Computed values

Crystal  System  Theory  Remark  Result
phosphorus on the germanium site near the GeO2/germanium(001) interface  3.6 angstroms inside the germanium from interface 1  HSE  one site in one model; a metastable level; this method missed its lab check  transition level above valence band of Ge (+1/0) 0.61 eV; transition level above valence band of Ge (0/-1) 0.47 eV
an O vacancy with added H near the interface of Al2O3 on Ge(001)  0.4 Å into the amorphous Al2O3 from interface 1, the upper (001) face of Ge against Al2O3  HSE  one site in one model; includes a wider rearrangement of the stack; its rebonding leaves an atom further out short of a bond; this method missed its lab check  transition level above valence band of Ge (+1/-1) 0.64 eV
an O vacancy near the interface of HfO2 on Ge(001)  0.2 Å into the amorphous HfO2 from interface 2, the lower (001) face of Ge against HfO2, at a site bonded to 2 Ge + 1 Hf  TASK  one site in one model; a metastable level in HSE06; the same calculation in HSE06 missed its lab check  transition level above valence band of Ge (-1/-2) 0.67 eV
H interstitial near the SiO2–Ge(001) interface  within amorphous SiO2, 0.4 Å off interface 2, attached to 1 O in charge state q = +1, to 1 O in charge state q = -1  HISS  one site in one model; includes a wider rearrangement of the stack; its rebonding leaves an atom further out short of a bond; the H stays a proton, with its electrons on the stack's own atoms; its depth differs with its charge; the same calculation in HSE06 missed its lab check  transition level above valence band of Ge (+1/-1) 0.77 eV
interstitial H near the interface of pseudomorphic Ge on Si(001)  5.8 Å into the Ge from interface 1, bonded to 2 Ge at charge +1, bonded to 1 Ge at charge -1  TASK  one site in one model; one charge is only metastable; the same calculation in HSE06 missed its lab check  transition level above valence band of Ge (+1/-1) -0.04 eV